- monoclinic HfO2, molybdenum at an interstitial site (Mo(i)), net spin 1 μB at charge -3 and 0 μB at charge -4: DD-r2SCAN (remark: one charge is never the lowest (negative U); such values missed their lab check) vertical optical transition energy for electron ionization at q = -4 1.44 eV